Calculated properties

Formula; Case; Theory; Remark; Result
hydroxylated monoclinic ZrO2(-111) facet bearing 4.5 bridging OH groups per square nanometer; "tricarbonyl(trimethylenemethane)ruthenium adsorbed on a full inhibitor layer of (dimethylamino)trimethylsilane (bound by SiMe3(NMe2) + H* → SiC3H9* + C2H7N; 3.0 per nm²), less one molecule per cell,, 1.33 nm² supercell"; HSE06-D3(BJ)//r²SCAN+rVV10; not checked against measurements; molecular E_ads, negative for exothermic adsorption -0.87 eV
amorphous ternary oxide containing indium and gallium in a mole ratio of 1 to 2; "In atom (neighbours O at 2.06, 2.06, 2.08 and 2.10 Å; nearest metal Ga at 3.09 Å; 3.54 Å from the defect) at an O vacancy (charge +2; the missing O was bonded to 4 In; nearest metals In at 2.0 Å, In at 2.2 Å, In at 2.5 Å, Ga at 3.2 Å and In at 3.5 Å)"; LAK ΔSCF on r²SCAN geometries; "not checked against measurements; a learned potential made the glass; includes a lasting rearrangement of the glass; without the cell's charged background, about 0.2 eV higher per unit of positive charge"; In 3d XPS binding energy shift vs. the mean over In atoms in the defect-free film 0.47 eV
2H-MoS2; O substitutional on S complexed with H in an interstitial position, 2H polytype, at the measured lattice, charge +1, C3v symmetry, local vibrational mode: the highest of 3, mainly a stretch of O-H; HSE06 hybrid DFT; -; harmonic wavenumber ν̃ 3686 cm^-1
near-interface H interstitial in nitrided SiO2/4H-SiC on the polar faces; 1.5 Å into the amorphous SiO2 from interface 1, the Si face, (0001), of 4H-SiC against nitrided SiO2, bonded to 1 C at charge +2, bonded to 1 C at charge -1; HSE06 hybrid DFT; "one site in one model; this method missed its lab check"; A_iso(C-13) at the site of maximum spin density, q = +2 71.3 MHz
initially bare rutile SnO2(110), after adsorbing 0.8 HCl per nm²; 1.29 nm² cell; rev-vdW-DF2//r²SCAN+rVV10; sensitive to the slab's thickness; shift of the vacuum level from the unmodified surface, relative to the potential deep in the slab 0.00 eV
amorphous 2:1:1 indium-gallium-zinc oxide; "O atom (bonded to 1 In, 2 Ga and 1 Zn; 3.73 Å from the defect) at interstitial H (charge +1; as a hydroxyl; nearest metals Zn at 2.2 Å, Ga at 2.4 Å, Zn at 2.4 Å, In at 2.6 Å and In at 2.8 Å)"; LAK on r²SCAN geometries; "such values missed their lab check; a learned potential made the glass"; ¹⁷O quadrupole coupling constant (C_Q) 3.57 MHz
Al(CH2CHCH2)(C2H5)2(a) → Al(C2H5)2(a) + CH2CHCH2(a), CoAl(110), Al/Co termination; -; optB88-vdW//rev-vdW-DF2; "the same calculation in rev-vdW-DF2 missed its lab check; a bond is so stretched that an adsorbate may be little more than its pieces; the saddle has no imaginary mode on a rigid slab"; barrier height from the adsorbed reactant to the transition state 0.19 eV
dissociation of SbOF into SbO and F in the gas phase; -; PBE0-D3(BJ)//ωB97X-D3(BJ); not checked against measurements; energy required to break the bond at T = 0 K 4.56 eV
bare tungsten(110); "reaction SiH3(nBu) → C4H11Si* + H* (by C-H scission; SiH3(nBu) = butylsilane), 1.13 nm² surface unit cell, gas-phase pressure of 10 Pa"; transition-state theory on optB88-vdW//r²SCAN+rVV10; "r2SCAN+rVV10 missed its lab check on sticking probabilities; a lower path may exist; assumes that the H is carried off; with estimated vibrations"; "log10 of the net rate per site in s⁻¹ at 150 °C, ignoring competing reactions 3.0; log10 of the net rate per site in s⁻¹ at 250 °C, ignoring competing reactions 4.3; log10 of the net rate per site in s⁻¹ at 350 °C, ignoring competing reactions 4.3; log10 of the net rate per site in s⁻¹ at 450 °C, ignoring competing reactions 4.3"
wurtzite GaN with La on 16.7% of the cation sites; (0001) film at -2% biaxial strain, one quasi-random Ga40La8N48 cell; r²SCAN+rVV10; -; "crystal density 6.407 g/cm^3; effective polar phonon frequency normal to the c axis 472 cm^-1; effective IR-active phonon frequency for E ∥ c 444 cm^-1"
F-covered amorphous HfO2 (6.7 F atoms/nm²); reaction HfI2* + F* + SiI4(g) → HfI3* + SiFI3(g) at a top Hf atom (originally bonded to 5 F and 1 O), 1.19 nm² surface cell; rev-vdW-DF2//r²SCAN+rVV10; "not checked against measurements; a state may be metastable; one patch of a glass that a learned potential made; the surface is metastable, as it has a lower form"; reaction energy of the ligand's uptake 0.02 eV
the reaction CH2CHCHCH2* + O* → CH2CHCCH2* + OH* on Ru(10-15); -; rev-vdW-DF2; this method missed its lab check; barrier height from the separately adsorbed reactants 2.04 eV
amorphous InGaZnO4 of low density (5.53 g/cm³); O atom (bonded to 2 In and 2 Zn at 1.97 to 2.21 Å), defect-free, quenched sample 3; HSE06 on r²SCAN geometries; "such values missed their lab check; a learned potential made the glass"; ¹⁷O quadrupole coupling constant (C_Q) -1.45 MHz
a shorted capacitor of polar (Pca21) Hf0.5Zr0.5O2 (001) between Mo(110) electrodes; 8 cation planes thick, ordered alloy, bcc Mo strained to fit the film, abrupt single-domain model, polarization counted from cubic fluorite, with La in place of all the outermost cations and 1/2 O removed for each outermost cation at its top interface, polarized toward the top interface; LDA on r²SCAN+rVV10 geometries; not checked against measurements; shift in the top-electrode electron injection barrier, referenced to the stoichiometric interface 0.10 eV
ZrO2:(Y,W) in the polar Pca2₁ phase, on 12.5% and 6.25% of cation sites respectively; relaxed lattice parameters and positions (zero stress), one Zr26Y4W2O64 SQS, no configurational averaging; r2SCAN meta-GGA; not checked against measurements; direction-averaged optical permittivity 4.99
otherwise H-saturated Si(110); reaction GeH3CH3(g) → GeH2CH3* + H* (dissociative adsorption) at two bonded surface atoms (bare Si and bare Si), 1.25 nm² surface cell; transition-state theory on HSE06-D3(BJ)//r²SCAN+rVV10 with a ωB97M-V cluster correction; r2SCAN+rVV10 missed its lab check on barriers; "log10 r (r in s⁻¹ per free site), from the gas phase at 1 Torr and 400 °C 1.6; log10 r (r in s⁻¹ per free site), from the gas phase at 1 Torr and 600 °C 1.7; log10 r (r in s⁻¹ per free site), from the gas phase at 1 Torr and 800 °C 1.7; log10 r (r in s⁻¹ per free site), from the gas phase at 1 Torr and 1000 °C 1.8; log10 of the surface reaction rate constant in s⁻¹, starting from the adsorbed state, at 400 °C 8.7; log10 of the surface reaction rate constant in s⁻¹, starting from the adsorbed state, at 600 °C 9.5"